Computed values

LaIrSi3 (space group I4mm) was studied in r2SCAN, where its partial DOS of La 5d states at EF per eV and La atom equals 0.23, its partial DOS of La 4f states at EF per eV and La atom equals 0.11, its partial DOS of Ir 5d states at EF per eV and Ir atom equals 0.27 and its partial DOS of Si 3p states at EF per eV and Si atom equals 0.22. Pt2AgGe4 (space group C2/m) was studied in r2SCAN, where its plasma frequency equals 5.35 eV, its vF,rms equals 7.85 ×10⁵ m/s, its ρ0λ product equals 13.9 ×10⁻¹⁶ Ω m², its smallest principal plasma frequency equals 3.79 eV, its largest principal value of ωp equals 5.99 eV and its figure of merit ρλ along the optimal transport axis equals 11.3 ×10⁻¹⁶ Ω m². NiSbF (space group Pmmn) was studied in r2SCAN, where its bulk elastic modulus equals 101 GPa. Rb3Y2ThS6 (space group C2/m) was studied in r²SCAN+rVV10, where its partial DOS of Y 4d states at EF per eV and Y atom equals 0.95, its partial DOS of Th 6d states at EF per eV and Th atom equals 1.03, its partial DOS of Th 5f states at EF per eV and Th atom equals 0.26 and its partial DOS of S 3p states at EF per eV and S atom equals 0.065. Sc4Ir5In (space group P4/mmm) was studied in r2SCAN, where its In 5p orbital occupancy per atom equals 2.2 and its centre of gravity of the occupied In 5p states with respect to the Fermi energy equals -4.60 eV. Within r²SCAN+rVV10, NaTl5I6 (space group C2/m) is found to have an enthalpy of formation of -0.83 eV/atom. Rb2PbIn2O6 (space group C2/m) was studied in r2SCAN, where its In-site Vzz equals 7.27 ×10²¹ V/m², its quadrupole asymmetry parameter for indium equals 0.09, its absolute value of the nuclear quadrupole coupling constant of indium equals 136 MHz and its position of the highest-frequency peak in the indium NQR spectrum equals 22.6 MHz. Within r2SCAN, LaPd4Au2 (space group I4/mmm) is found to have an enthalpy of formation of -0.56 eV/atom. Within r²SCAN+rVV10, RbTa2Se4 (space group C2/m) is found to have a partial DOS of Ta 5d states at EF per eV and Ta atom of 0.63 and a partial DOS of Se 4p states at EF per eV and Se atom of 0.11. Sc3NbPd12 (space group P4/mmm) was studied in r2SCAN, where its partial DOS of Sc 3d states at EF per eV and Sc atom equals 0.26, its partial DOS of Nb 4d states at EF per eV and Nb atom equals 0.43 and its partial DOS of Pd 4d states at EF per eV and Pd atom equals 0.13. Within r²SCAN+rVV10, Ca2AuBi (space group P4/mmm) is found to have an absolute value of the nuclear quadrupole coupling constant of bismuth of 176 MHz and a position of the highest-frequency peak in the bismuth NQR spectrum of 29.4 MHz. Within r²SCAN+rVV10, Ca3PbCl8 (space group R-3m) is found to have an average QTAIM atomic volume of Ca of 13.4 Å3, an average QTAIM atomic volume of Pb of 23.9 Å3 and an average QTAIM atomic volume of Cl of 33.3 Å3. MgCoMn3O8 (space group R-3m) was studied in r²SCAN+U, where its in-plane (ab) electron effective mass equals 1.4 mₑ and its c-axis electron effective mass equals 2.0 mₑ. Within r2SCAN, Zn11Sn (space group I41/amd) is found to have a plasma frequency of 5.06 eV, a vF,rms of 8.20 ×10⁵ m/s, a ρ0λ product of 17.6 ×10⁻¹⁶ Ω m², a smallest principal plasma frequency of 4.92 eV, a largest principal value of ωp of 5.34 eV and a figure of merit ρλ along the optimal transport axis of 16.2 ×10⁻¹⁶ Ω m². SrAg2Al (space group R-3m) was studied in r2SCAN, where its 400–700 nm absorption cross section per volume of a sphere in water in the small-particle limit equals 46 μm²/μm³ and its 700–1350 nm absorption cross section per volume of a sphere in water in the small-particle limit equals 3.9 μm²/μm³. Within r²SCAN shifted to the HSE06 gap, AmSb3O9 (space group Cmcm) is found to have a refractive index na at 589 nm of 1.88, a RI at 589 nm (along b) of 1.93 and an index of refraction along c at a wavelength of 589 nm of 1.98.